According to r2SCAN on HSE06 geometries, substitutional technetium on the aluminum site in AlN (charge -1, spin 5/2, about C3v symmetry, nucleus: Tc with 4 N at 2.14 to 2.15 Å, part of the defect and with the most spin) has an atomic spin population (Voronoi partitioning) of 3.695 electrons.

According to r2SCAN on r2SCAN+rVV10 geometries, an F atom (bonded to 2 Hf of the surface; F-surface Hf 2.08 to 2.16 Å) of reacted hexafluorobutadiene (split into C4F4 (on Hf and O) and 2 × F (on Hf)) on bare monoclinic-phase HfO2 (001) substrate (coverage 0.95 per nm²) (remark: the surface is metastable, as it has a lower form; other products may be lower) has an atoms-in-molecules (AIM) charge on F in the ground state of -0.75 e, a QTAIM charge of F in the presence of the core hole, including the hole's charge of -0.02 e and a Bader electron gain ΔN of the adsorbate in response to core ionization (overestimates the transferred charge) of 0.19.

According to r2SCAN ΔSCF on r2SCAN+rVV10 geometries, a Sn atom (in C6H18SbSi2Sn; bonded to Sb, and to O of the surface) of the adsorbed product of the step O-SnCl* + Sb(SiMe3)3 → O-Sn(Sb(SiMe3)2)* + SiMe3Cl (earlier: SnCl2 binds at O-H and loses Cl as HCl) on α-cristobalite SiO2(101) with 4.9 single silanols per nm² (coverage 0.61 per nm²) (remark: not checked against measurements; the product may have lower forms; less sure, as electrons probably drifted into a level that the hole pulls down) has a Sn 3d5/2 BE shift from Sn with 2 bonded Cl neighbors in SnCl2 vapor of -2.55 eV and a screening term in ΔEB(Sn 3d5/2) relative to Sn bound to 2 Cl in SnCl2(g) of -1.48 eV.

At the r2SCAN+rVV10 with HSE06 band edges level, substitutional bismuth on the sulfur site in Ge4Se3S in P-1 (an ordered alloy, in the growth that favours it most, with chemical potentials relative to the elements of -0.37 eV for Bi and -0.6 eV for S) (remark: the defect may not keep this charge in a larger cell; not checked against measurements) shows a formation energy in the +3 charge state with the Fermi level at the valence band maximum of 2.05 eV and a formation energy in the +2 charge state with the Fermi level at the valence band maximum of 1.78 eV.

At the r2SCAN+rVV10 level, a 4-atom palladium cluster supported on the bare (10-10) surface of wurtzite ZnO (lowest form found, unreacted with the surface) (remark: this method missed its lab check) shows a binding energy per atom relative to isolated adatoms (positive = bound) of 0.81 eV, an energy required to detach a single atom from the cluster onto the bare surface as an isolated adatom of 1.24 eV, a binding energy per atom relative to free atoms (positive = bound) of 3.03 eV and a fragmentation energy into adsorbed clusters of 2 and 2 atoms of 1.84 eV.

According to rev-vdW-DF2, the band of the antisymmetric N-H stretch of weakly hydrogen-bonded NH2 bonded to Si (5 modes per cell) at the reacting site after the step N-H* + MoF6 → N-MoF5* + HF on β-Si3N4(0001) functionalized with NH2 at 6.0/nm² and NH at 6.0/nm² (1.5 nm² cell) (remark: not checked against measurements; other bonds also changed, which the equation doesn't show; the product may have lower forms) has an IR intensity per cell from the dynamic dipole normal to the surface of 14 km/mol.

According to r2SCAN with HSE06 band edges, substitutional tin on the lead site in PbZrO3 in Pbam (on the 4g site with 4 O neighbours at a mean 2.50 Å) (remark: a charge may not be stable; a further charge may be stable) has a q_min (lowest stable charge state) of -4 e.

At the DFT (r2SCAN) level, Ru segregant at the N-terminated Rh(111)/WC-type TaN(0001) coincidence interface (one solute atom per 1.00 nm², matched at 16:13 surface cells, rotated by 13.9°, TaN strained by 1.5% and 1.5%) (remark: this method missed its lab check; an idealized interface, with no sites tried inside the TaN; the host has moments that may be an artifact; the fracture surfaces are metastable) shows an effect of solute on work of separation, per solute atom, Rice-Wang (positive = cohesion-enhancing, negative = embrittling), Rh-side fracture surface carrying the solute of 0.00 eV and an areal change in interface separation energy caused by the solute, solute left on the Rh surface of 0.00 J/m2.

According to DFT (r2SCAN), NbC in Fm-3m (in tension along [110], other stresses relaxed) (remark: past the first instability in r2SCAN) has a transverse strain perpendicular to the loading direction and to [001] at 10% tensile strain of -2.8 %, a transverse strain perpendicular to the loading direction and to [001] at 12.5% tensile strain of -3.4 %, a transverse strain perpendicular to the loading direction and to [001] at 15% tensile strain of -4.1 %, a transverse strain perpendicular to the loading direction and to [001] at 17.5% tensile strain of -4.9 %, a transverse strain perpendicular to the loading direction and to [001] at 20% tensile strain of -5.7 % and a transverse strain perpendicular to the loading direction and to [001] at 22.5% tensile strain of -6.5 %.

At the rev-vdW-DF2//r2SCAN+rVV10 level, the reaction Sr* + 2 F* + 2 NH3(g) → Sr vacancy + SrF2(NH3)2(g) at a top Sr atom (originally bonded to 7 F) on SrF2(111) (1.29 nm² cell) (remark: not checked against measurements) shows a ΔE_overall per atom removed of 4.65 eV.

According to optB88-vdW//rev-vdW-DF2, adsorbed AlH(CH3)2Cl on Al-terminated NiAl(100) (remark: the same calculation in rev-vdW-DF2 missed its lab check; a bond is so stretched that an adsorbate may be little more than its pieces; some starts fell apart, so it may be short-lived) has an energy of formation from Al(s), CH4(g), HCl(g) and H2(g) of -2.52 eV.

At the HSE06 on r2SCAN geometries level, Pmc21 MgZnO2 doped with 2.6×10^21 cm^-3 In on Zn sites (12.5% substitution) (ordered alloy, periodic array of neutral dopants, at the undoped r2SCAN lattice, no spin-orbit coupling) (remark: this method missed its lab check) shows a ΔEBM (pristine host, rigid-band model, equal electron density) of 1.617 eV, an optical effective mass of the undoped host in the rigid-band approximation at the same electron concentration of 0.575 m₀ and a rigid-band unscreened plasma energy of the pristine host at equal electron density of 2.52 eV.

According to r2SCAN+rVV10, a C atom (bonded to 2 H, N and C; one of 2 alike) of intact adsorbed SiH3(NEt2) on clean Cu(111) (coverage 1.14 per nm²) has a minimum bond distance r_min(C–H) of 1.09 Å, a maximum bond distance r_max(C–H) of 1.10 Å, a d_C-N of 1.48 Å, an internuclear distance of the carbon-carbon bond of 1.52 Å and a z coordinate relative to the highest non-hydrogen atom of the slab without adsorbate of 2.9 Å.

According to RPBE on r2SCAN geometries, substitutional cobalt on the boron site in HfB2 in P6/mmm (remark: not checked against measurements; may not be converged with the cell's size) has a dissolution energy of Co with elemental bulk Co and B as reference states of 2.62 eV.

At the ωB97M-V/SMD//B3LYP-D4 level, the aqueous cleavage of the Si-O bond of Si-OH at a corner of the cage Si4O6, whose other corners bear H (a cluster model of SiO2) by water (helped by H3PO4) (3 further explicit waters, etchant at 1 mol/L, associative path) (remark: this method missed its lab check; in ωB97M-V/SMD it lies below a neighboring minimum, so is no barrier from that side; a structure keeps a stray imaginary mode) shows a Gibbs energy ΔG at 25 °C of transition state 2 (2 hydrogen transfers) referenced to infinitely separated reactants of 57.4 kJ mol⁻¹.

According to DFT (r2SCAN), diffusion of the Cu vacancy along the Σ5 (310)[001] symmetric tilt grain boundary in θ-CuAl2 (remark: not checked against measurements) has a defect segregation energy, E_seg, from the CuAl2 bulk to the boundary (negative for attraction) of -0.25 eV.